When Ge substituting for As (site 3 of 4) in In2AlPAs2 [P3m1] (1 in 16) is calculated with HSE06, the calculated electronic gap between occupied and empty levels is 0.000 eV.

When Si substituting for N (site 1 of 3) in Ba5CrN5 [C2/m] (1 in 20) is calculated with LDA, the calculated electronic gap between occupied and empty levels is 0.000 eV.

We ran DSH on a substitutional P impurity at the Te site (next to 6 Ca) in SrCa2Te3 [P-3m1] (16.7% P) and found that its calculated electronic gap between occupied and empty levels is 1.283 eV and its total spin magnetic moment of the cell is 1 Bohr magnetons.

When a substitutional Ge impurity at the As site (site 2 of 3) in Al7As5Sb2 [Imm2] (20% Ge) is calculated with PBEsol, the calculated electronic gap between occupied and empty levels is 0.000 eV.

When a substitutional O impurity at the F site (site 3 of 4) in SrY2F8 [C2] (1 in 24) is calculated with PBEsol, the calculated electronic gap between occupied and empty levels is 1.184 eV.

We ran MS-B86bl on a substitutional Sc impurity at the Sn site in CZTSe [I-42m] (1 in 4) and found that its calculated electronic gap between occupied and empty levels is 0.000 eV.

We ran r2SCAN+rVV10 on a substitutional Si impurity at the Tl site in KTlTe5 [Cm] (1 in 4) and found that its calculated electronic gap between occupied and empty levels is 0.000 eV.

We ran PBEsol on Sr substituting for Ba (site 3 of 3) in Ba5Pd2Sn [Fmmm] (1 in 20) and found that its calculated electronic gap between occupied and empty levels is 0.000 eV.

When the neutral Li interstitial in MnB2TiO6 [R-3] (40-atom cell) is calculated with DD-RSH-CAM, the calculated electronic gap between occupied and empty levels is 0.000 eV, the total spin magnetic moment of the cell is 21 Bohr magnetons and the largest on-site spin moment is 4.684 Bohr magnetons.

When P substituting for O in BaSr2GaO4F [I4/mcm] (1 in 16) is calculated with ωB97X, the calculated electronic gap between occupied and empty levels is 7.149 eV, the total spin magnetic moment of the cell is 1 Bohr magnetons and the largest on-site spin moment is 0.332 Bohr magnetons.

We ran HSE06 on a substitutional Mg impurity at the Na site in double perovskite NaLa2RuO6 (1 in 4) (remark: not the ground state) and found that its calculated electronic gap between occupied and empty levels is 1.422 eV, its total spin magnetic moment of the cell is 11 Bohr magnetons and its largest on-site spin moment is 1.811 Bohr magnetons.

We ran LDA on a neutral P vacancy (site 6 of 6) in Ga7P6Sb [R3m] (42-atom cell) and found that its calculated electronic gap between occupied and empty levels is 0.000 eV.

When a neutral Ti-on-Al antisite (site 2 of 2) in Al4TiGeO10 [Amm2] (48-atom cell) is calculated with DD-r2SCANH, the calculated electronic gap between occupied and empty levels is 3.248 eV, the total spin magnetic moment of the cell is 1 Bohr magnetons and the largest on-site spin moment is 0.728 Bohr magnetons.

When a substitutional Si impurity at the As site (7-fold site) in CaAs2 [Pnma] (1 in 16) is calculated with HSE06, the calculated electronic gap between occupied and empty levels is 0.000 eV.

We ran r2SCAN on Ta3Nb4N7 [P3m1] and found that its calculated electronic gap between occupied and empty levels is 0.000 eV.

When a neutral H interstitial in CdS [R3m] (24-atom cell) is calculated with DD-r2SCANH, the calculated electronic gap between occupied and empty levels is 0.000 eV.

When a substitutional Si impurity at the N site (site 1 of 7) in Ga6AlN7 [R3m] (14.3% Si) is calculated with HSE06, the calculated electronic gap between occupied and empty levels is 0.000 eV.

When a neutral vacancy on the Al sublattice (site 1 of 5) in ordered AlAs0.4Sb0.6 [R3m] (40-atom cell) is calculated with PBEsol, the calculated electronic gap between occupied and empty levels is 0.000 eV.

We ran HSE06 on ZnVO3 [Cmcm] and found that its calculated electronic gap between occupied and empty levels is 3.877 eV and its largest on-site spin moment is 0.797 Bohr magnetons.

When a neutral vacancy on the Te sublattice (site 5 of 7) in ordered W0.5Mo0.5S0.25Te1.75 [P3m1] (36-atom cell) is calculated with PBEsol, the calculated electronic gap between occupied and empty levels is 0.000 eV.

We ran HSE12s on a substitutional N impurity at the O site (site 4 of 4) in haradaite (SrVSi2O7) (1 in 28) and found that its calculated electronic gap between occupied and empty levels is 4.062 eV, its total spin magnetic moment of the cell is 3 Bohr magnetons and its largest on-site spin moment is 0.816 Bohr magnetons.

We ran PBEsol on a substitutional In impurity at the Ga site (site 2 of 3) in Ga6AlSb7 [Imm2] (1 in 12) and found that its calculated electronic gap between occupied and empty levels is 0.112 eV.

When O substituting for F (next to 8 F, 1 La, 1 Na and 2 Sr) in NaSrLaF6 [P3] (8.33% O) is calculated with GW (G₀W₀@HSE06), the calculated electronic gap between occupied and empty levels is 6.096 eV.

We ran HSE06 on a substitutional Cu impurity at the Sn site in chalcopyrite cadmium tin arsenide (1 in 8) and found that its calculated electronic gap between occupied and empty levels is 0.000 eV.